HfSiO4/Si(001) interface, Si dangling bond (backed by two Si and one O) (charge +1; 1.0 Å into the Si from the interface; nearest its centre are Si at 0.0 Å, O at 1.6 Å and Si at 2.3 Å) in a stack by PBEsol on HSE06 geometries (remark: atoms' shifts narrowly missed their lab check; one small model of the interface) => initial-state contribution to the defect-induced O 1s binding-energy shift of an atom 3.6 Å from the defect's center 0.04 eV, initial-state contribution to the defect-induced Si 2p binding-energy shift of an atom 3.7 Å from the defect's center 0.32 eV, initial-state contribution to the defect-induced Si 2p binding-energy shift of an atom 3.8 Å from the defect's center 0.33 eV, defect-induced Si 2p BE shift without final-state effects (mean of 2 atoms 3.9 Å from the defect center, lower signed value of the 2 site types there) 0.33 eV, defect-induced Si 2p core-level binding energy shift (initial-state approximation, single atom at 3.9 Å from the defect centre, higher-valued of 2 groups there) 0.37 eV, initial-state ΔBE(Si 2p) due to the defect (avg. of 2 atoms, 4.0 Å from defect center) 0.32 eV
cubic zinc selenide, Ga_Zn center, q = +1, without phonon-carrier scattering by PBEsol (partly with r2SCAN force constants) + T-matrix and Boltzmann transport (remark: the same calculation in r2SCAN missed its lab check on dopants that give free carriers; the defect's scattering is probably a little low) => lattice thermal conductivity κ_L (300 K, 1e17 defects/cm³) 18.2 W m⁻¹ K⁻¹, lattice thermal conductivity at 300 K for a defect concentration of 1 × 10¹⁸ cm⁻³ 18.1 W m⁻¹ K⁻¹, 300 K lattice thermal conductivity at a defect density of 1E19 cm-3 18.1 W m⁻¹ K⁻¹, lattice thermal conductivity at 300 K for a defect concentration of 1 × 10²⁰ cm⁻³ 17.2 W m⁻¹ K⁻¹, phonon thermal conductivity at 300 K and a defect density of 1 × 10²¹ cm⁻³ 13.4 W m⁻¹ K⁻¹
bare tetragonal SrTiO3(001), SrO-ended, ordered monolayer of the thiol C10H5F17S (R-SH → RS* + H*, R = 1H,1H,2H,2H-perfluorodecyl, H* on a surface anion), 2.2 molecules per nm², 2 per cell by r2SCAN+rVV10 on rev-vdW-DF2 geometries (remark: not checked against measurements) => reaction energy per molecule relative to the uncoated surface and gas-phase molecules (negative = favorable) -2.49 eV
the reaction CH3CH2OH* → CH2CH2OH* + H* on Mo(110) precovered with 3.6 PF3 per nm², 1.12 nm² cell by harmonic transition-state theory on RPBE//rev-vdW-DF2 => log10 of the forward rate constant in s⁻¹ at 200 °C 1.5, log10 of the forward rate constant in s⁻¹ at 300 °C 3.3, log10 of the forward rate constant in s⁻¹ at 400 °C 4.7, lg(k_rev/s⁻¹) at 300 °C, site-normalised, unit coverages 1.9
solid Mn(C5H4tBu)2, crystal of discrete molecules packed in P21/c, 2 f.u. in the primitive cell by r2SCAN+rVV10//rev-vdW-DF2 (remark: the same calculation in rev-vdW-DF2 missed its lab check on differences between like compounds) => solid-to-gas enthalpy change at 298 K 110.3 kJ/mol
pristine tungsten (110) substrate, W atom (bonded to 6 F) of intact adsorbed WF6, θ = 0.88 nm⁻² by r2SCAN+rVV10 (remark: at best metastable, as a reacted form is lower) => shortest W-F bond distance 1.84 Å, largest bonded W–F distance 2.05 Å, vertical distance above the highest heavy atom of the adsorbate-free surface 2.7 Å
gaseous MoCl4(NH2), name: amidotetrachloromolybdenum by binary-encounter-Bethe (BEB) theory on Hartree-Fock orbitals with an ωB97M-V threshold (remark: not checked against measurements; its ionization threshold is unsure) => 10 eV total electron ionisation (EI) cross-section 0.0433 Å², 12 eV total electron ionisation (EI) cross-section 0.210 Å², 15 eV total electron ionisation (EI) cross-section 1.90 Å²
bare cubic TaN(100), distorted, C atom (bonded to 3 H and O) of intact adsorbed SiMe3(OMe), coverage 0.65 per nm² by r2SCAN on r2SCAN+rVV10 geometries (remark: the thin slab distorts; the surface is metastable, as it has a lower form; at best metastable, as a reacted form is lower) => net Bader charge of the carbon atom in the ground state 0.39 e, Bader charge of C with the core hole (hole charge included) -0.75 e, change in adsorbate Bader electron population from the ground state to the core-hole state (overestimates electron transfer) 0.56
Ti2AlC (No. 194), Bi diffusion via vacancies, Al-site substitutional–vacancy pair, vacancy also on the Al site by RPBE on r2SCAN geometries (remark: the same calculation in r2SCAN missed its lab check) => activation energy of diffusion at a fixed vacancy concentration 0.58 eV
O-vacancy defect near the interface between SiO2 and Ge(001), 0.7 Å into the amorphous SiO2 from interface 2, at a site bonded to 1 Ge + 1 Si, Fermi level at the VBM of Ge, against O2 molecules by HSE06 (remark: one site in one model; not checked against measurements) => E_f (q = +2) 5.99 eV, E_f (q = +1) 5.69 eV, E_f (q = 0) 4.03 eV
β-gallium oxide, Re_Ga center, charge +2, spin 1, on the Ga site with 6 O at a mean 2.00 Å, about C1 symmetry, nucleus: Ga with 4 O at 1.81 to 1.92 Å, 3.41 Å from the atom with the most spin by HSE06 (remark: the isotropic part lacks core polarization) => isotropic hf interaction constant a of ⁶⁹Ga 31.4 MHz, b(⁶⁹Ga) (axial hf term, A∥ = a + 2b) 2.12 MHz
Pca2₁ HfO2 with Ba on 6.25% and Ta on 12.5% of the cation sites, σ = 0, single SQS configuration, Hf26Ta4Ba2O64 by r2SCAN+rVV10 => mean BEC of Ta 6.18 e, mean BEC of Hf 5.25 e, mean BEC of Ba 2.87 e, mean BEC of O -2.61 e
HfSiO4 (I41/amd), N on O's site next to Y on Hf's site, in its lowest form at each charge by DD-r2SCAN (remark: the pair may not be bound; the supercell may bias an open shell's anisotropy; not checked against measurements) => dE_f/dε_∥ ((001) biaxial strain, tension positive, charge state -1, E_F = E_VBM) -243 meV/%, lowest slope of formation energy vs. tensile strain among defect orientations, uniaxial stress along [100], charge -1, Fermi level at the valence band maximum -140 meV/%, maximum strain derivative of the defect formation energy over orientations, uniaxial tension along [100], charge state -1, Fermi level at the VBM -90 meV/%
H/Si0.5Ge0.5(100)-(2×1) with two H per dimer, one on each atom, C atom (in C6H18N3Sn; bonded to 3 H and N; one of 6 alike) of the adsorbed product of the step Si-H* + Sn(NMe2)4 → Si-Sn(NMe2)3* + HNMe2, θ = 0.82 nm⁻² by r2SCAN ΔSCF on r2SCAN+rVV10 geometries (remark: its lab check passed, but had no case like this; one random arrangement of the alloy; the product may have lower forms) => C 1s core-level binding energy (CLBE, from the surface's pre-adsorption vacuum level, aligned to one measured peak) 289.83 eV
Y-O bond breaking by H2O2(aq), without O-O scission, in Y2O3 modeled as an YCl2(H2O)-OY(OH)2(H2O) cluster, 3 additional explicit water molecules, 1 M etchant, pathway in which the metal first binds the incoming group by LC-ωPBE-D3(BJ)/SMD//B3LYP-D4 (remark: this method missed its lab check; the change with temperature is unreliable; the metal has fewer neighbors than in many solids, so may react far more easily than its film; the metal may hold too few waters; ωB97M-V's barriers on metals are below measured ones; forms with a further bridge, which can be much lower, were left out) => log10 k (Eyring, per bond, k in s⁻¹, 80 °C, 1 M etchant) 6.2
NiSi2 (nickel disilicide) (No. 225), Ca impurity, element-rich limits at μ_i = μ_i(pure element) or where a vacancy formation energy reaches zero, other compounds neglected by optB86b-vdW on r2SCAN geometries (remark: the same calculation in r2SCAN missed its lab check) => activation energy for Si-vacancy-mediated diffusion at equilibrium under Ni-rich conditions, referenced to the most stable site 0.77 eV, equilibrium activation energy Q for diffusion via Si vacancies in the Si-rich limit, measured from its lowest-energy site 1.26 eV
additional C atom in a-Ru37Ta37N26, averaged over structural models, ZPE neglected by r2SCAN (remark: not checked against measurements; an unconverged hop may be higher; a cell of the glass isn't fully settled; the settled glass's own saddles weren't calculated, which makes the barrier unsure; for H in metallic glasses such barriers are mostly above the measured ones; a learned potential made the glass) => solution energy plus diffusion barrier per atom, from diamond 1.72 eV, activation barrier for diffusion 2.09 eV
amorphous In-Ga-Zn oxide (In:Ga:Zn = 2:3:1), O atom (bonded to 4 In; 2.73 Å from the defect) at interstitial H (charge -1; as H on metal; nearest metals In at 1.8 Å, In at 2.1 Å, Ga at 2.7 Å, Ga at 2.8 Å and In at 3.2 Å) by r2SCAN (remark: such values missed their lab check; a learned potential made the glass; the structure isn't a minimum in HSE06; usually not the lowest form at this charge; includes a lasting rearrangement of the glass) => C_Q (e²qQ/h) of ¹⁷O 1.18 MHz, EFG tensor asymmetry 0.81
amorphous oxide with a metal composition of In:Ga:Zn = 5:1:3, O atom (bonded to 2 In, 1 Ga and 1 Zn; 3.35 Å from the defect) at an O vacancy holding one H (charge -1; as H on metal; the missing O was bonded to 3 In and 1 Zn; nearest metals In at 1.6 Å, In at 2.0 Å, Zn at 2.1 Å, In at 2.7 Å and In at 3.4 Å) by r2SCAN (remark: such values missed their lab check; a learned potential made the glass; it may ionize in a larger cell; metals trap two of the electrons, and in HSE06 such forms are almost never as stable as charge +1) => C_Q (e²qQ/h) of ¹⁷O -3.00 MHz, EFG tensor asymmetry 0.89
luzonite Ga0.75Al0.25As (No. 215), Si_As center, ordered alloy by r2SCAN with HSE06 band edges (remark: this method missed its lab check) => upper limit of the stable charge-state range 0.00 e, q_min (lowest stable charge state) -1 e
clean Ge(111)-(2×2) with adatoms, reaction Sb(CH3)3(g) → Sb(CH3)2* + CH3* (dissociative adsorption; Sb(CH3)2 goes to the Ge adatom and CH3 to the Ge rest atom) at an adatom and the nearest rest atom (bare Ge and bare Ge), slab model with a 1.66 nm² lateral cell by transition-state theory on r2SCAN+rVV10 (remark: this method missed its lab check on barriers; a higher saddle may lie on the way; a spin crossing wasn't calculated; its electronic state is in doubt) => base-10 logarithm of the rate constant (s⁻¹) at 300 °C, with the adsorbed state as the initial state 1.3, base-10 logarithm of the rate constant (s⁻¹) at 400 °C, with the adsorbed state as the initial state 3.1, base-10 logarithm of the rate constant (s⁻¹) at 500 °C, with the adsorbed state as the initial state 4.4
second intermediate on the aqueous F⁻ pathway for breaking the Si-Si bond of the Si(SiH3)(OH)2-SiH3 silicon cluster, 1 further explicit water, etchant at 1 mol/L, associative path; at this point: with the bond broken and a new group on the center by ωB97M-V/SMD//B3LYP-D4 => IAO charge on the central Si atom 1.57 e, leaving Si atom charge (IAO) -0.27 e, Si-F Wiberg bond order (new bond) 0.58
the gas-phase ligand exchange MoHF5 + AlH3 → MoH2F4 + AlH2F by r2SCAN-D4//ωB97X-D3(BJ) (remark: not checked against measurements; a species has a lower, rearranged form) => Δ_rH(298 K) -113.4 kJ/mol
Zr2Si (dizirconium silicide) (No. 140), atomic site-swapping disorder, long-range order parameter S = 0.74, with 1 fully ordered and 0 fully disordered, static lattice, directionally averaged by LDA + Kubo-Greenwood on PBEsol geometries (remark: not checked against measurements) => residual resistivity ρ_0 175 uOhm cm
MgZnO2(Pmc21):Nb_Zn 6.25%, 1.3×10²¹ cm⁻³, non-SOC calculation, ordered alloy host at its undoped r2SCAN lattice constants, periodic neutral impurity array by r2SCAN (remark: not checked against measurements) => zone-folding-corrected Fermi velocity ratio v_F(doped)/v_F(undoped band) 0.97, band-unfolding weight on the Fermi surface 94 %, proportion of the band's wavefunction weight on Nb sites at E = E_F 3.0 %, fraction of the band on the replaced host atom prior to doping, at the Fermi surface 1.9 %
a single Ag adatom on bare α-quartz SiO2(0001), closed by siloxane bridges by transition-state theory on rev-vdW-DF2 (remark: the same calculation in r2SCAN+rVV10 missed its lab check on barriers; the search for paths was incomplete; the prefactor is assumed, and may be tenfold off; only a scale, as the barrier is under 3 kT) => single-path hopping rate in the most favorable direction at 25 °C 1.9e+12 s⁻¹, single-path hopping rate in the most favorable direction at 100 °C 3.1e+12 s⁻¹, single-path hopping rate in the most favorable direction at 250 °C 5.6e+12 s⁻¹, single-path hopping rate in the most favorable direction at 400 °C 8.4e+12 s⁻¹
cubic yttrium oxide (No. 206), Vac_Y-Ca_Y pair, lowest-energy structure on the migration pathway by r2SCAN (remark: the pair may not be bound; a rival form or path lies close; not checked against measurements) => minimum eigenvalue of the elastic dipole tensor P(q = -4), electron chemical potential at the VBM (positive for a defect that expands the host) 13.8 eV, second-largest principal value of the elastic dipole tensor P_ij at q = -4 with the Fermi level at the valence band edge (positive sign for expansion) 14.1 eV, P_1 in the -4 charge state for E_F = E_v (elastic dipole principal values ordered P_1 ≥ P_2 ≥ P_3, positive for dilatation of the crystal) 24.7 eV
scission of surface-bound CHCH(CH)O into surface-bound CHCHO and CH on Rh(100) by harmonic transition-state theory on r2SCAN+rVV10//rev-vdW-DF2 (remark: the same calculation in rev-vdW-DF2 missed its lab check on barriers) => log10 of the forward rate constant in s⁻¹ at 200 °C 9.2, log10 of the forward rate constant in s⁻¹ at 300 °C 10.0, log10 of the forward rate constant in s⁻¹ at 400 °C 10.5, lg(k_rev/s⁻¹) at 300 °C, site-normalised, unit coverages -6.1
N on O's site with added F near the interface of amorphous SiO2 on amorphous InGaZnO4, 6.5 Å into the amorphous InGaZnO4 from interface 1 by HSE06 (remark: one site in one model; a metastable level; the glass itself may hold the carrier; includes a wider rearrangement of the stack; an unsure charge correction; its depth differs with its charge; this method missed its lab check) => (+2/+1) charge transition level above the a-InGaZnO4 VBM 1.98 eV
beta-Si3N4 (0001) (clean surface), surface N atom (bonded to 3 Si, and to Si of the adsorbate; level with the adsorbate-free surface's top heavy atom) beside intact adsorbed SiMe2(NMe2)2, θ = 0.67 nm⁻² by r2SCAN+rVV10 (remark: the surface is metastable, as it has a lower form; at best metastable, as a reacted form is lower) => shortest N-Si bond distance 1.72 Å, largest bonded N–Si distance 1.82 Å, d(N–Si_ads) 2.16 Å
a-Al2O3/a-InGaZnO4 stack, Ga atom (bonded to 4 O at 1.80 to 1.91 Å; 4.6 Å from the defect's centre; 4.5 Å into the amorphous InGaZnO4 from the interface) at an O vacancy with added H (charge +3; 1.6 Å into the amorphous InGaZnO4 from the interface) in a stack by HSE06 ΔSCF (remark: atoms' shifts narrowly missed their lab check; one small model of the interface; includes a wider rearrangement of the stack; an unsure alignment; atoms move off their sites; the passivant doesn't stay bonded at the defect) => Ga 2p XPS peak shift toward higher binding energy from the average position inside the amorphous InGaZnO4 before the defect is introduced 0.90 eV
4H-silicon carbide, Si_C-Mg_Si pair, 4H polytype, charge +3, spin 1/2, on the quasi-cubic site of C and the quasi-cubic site of Si, about Cs symmetry, nucleus: Si with 4 C at 1.82 to 1.97 Å, 1 Mg at 2.39 Å and 3 Si at 2.45 to 2.49 Å, part of the defect, 4.29 Å from the atom with the most spin by HSE06 => spin density integrated over the atom's Voronoi cell 0.000 electrons, integrated p spin density inside the atomic PAW sphere 0.001 electrons